Calculated properties

Q: What does PBEsol give for Cd1 S4 Zn3 (#6) (remark: without LO-TO splitting)?
A: The maximum zone-center phonon frequency (no LO-TO splitting) is 340 1/cm.